DFT results

crystal	symmetry	system	expt.	theory	remark	result
Ir2ScC2	P-3m1, #164	-	-	r2SCAN meta-GGA	-	net magnetic moment 0.00 μB/atom
CuPS	Cc, #9	-	-	HSEsol	-	energy above competing phases 24 meV/atom
zirconium(IV) oxide	P-3m1, #164	-	ZrO2 (phase not stated): band gap 5.8 eV	HSE06 hybrid DFT	-	calculated band gap 5.61 eV
FeI2	Pnnm	-	-	r2SCAN+U	-	largest altermagnetic splitting 0.29 eV; mean altermagnetic splitting 0.057 eV; lead of the best altermagnetic order over the best other 5.6 meV per magnetic atom
CoCaOS	P63mc, #186	-	-	r2SCAN meta-GGA	-	net magnetic moment 0.00 μB/atom
CrPbKF6	F-43m, #216	-	-	r2SCAN+U	the magnetic order is undecided	net magnetic moment 0.33 μB/atom
HgRbAs	P63/mmc, #194	-	-	r2SCAN+rVV10	-	density 6.37 g/cm³; energy above competing phases -35 meV/atom; cohesive energy 1.99 eV/atom; states at Fermi level 0.03 per eV per atom
eta-aluminium trifluoride	-	-	AlF3 (R-3c): density 3.197 g/cm³ (293 K), cohesive energy 510 kcal/mol (298 K)	DFT (PBE)	-	density 2.40 g/cm³; energy above competing phases 3 meV/atom; cohesive energy 5.25 eV/atom
BeMgLiH5	P-1, #2	-	-	HSE06 hybrid DFT	-	calculated band gap 5.06 eV
CoV	Pm-3m, #221	-	-	r2SCAN meta-GGA	-	bulk modulus 211 GPa
Y2RbSbS5	P3, #143	-	-	r2SCAN+rVV10	-	density 3.81 g/cm³; cohesive energy 4.73 eV/atom
Cs5At4Cl	P4/mmm, #123	element: Cl	-	r2SCAN+rVV10, harmonic	-	lowest optical phonon at Γ (negative if imaginary) by r2SCAN 12 cm⁻¹; highest phonon at Γ without the LO shift by r2SCAN 117 cm⁻¹; lowest phonon among the waves that double the cell (negative if imaginary) by r2SCAN 5 cm⁻¹; most imaginary phonon (negative, or 0 if there is none) by r2SCAN 0 cm⁻¹; top of the phonon spectrum by r2SCAN 128 cm⁻¹; mean phonon frequency by r2SCAN 51 cm⁻¹
MnBaO2Cl	Cmcm, #63	-	-	r2SCAN+U	-	density 4.17 g/cm³
Zn2Pd	Pnma, #62	-	-	r2SCAN meta-GGA	-	net magnetic moment 0.00 μB/atom
Sr2FeO3Cl	P4/nmm	-	-	r2SCAN+rVV10	-	net magnetic moment 0.00 μB/atom
orthorhombic lithium magnesium nitride	-	-	-	DFT (PBE)	-	volume 10.6 Å³/atom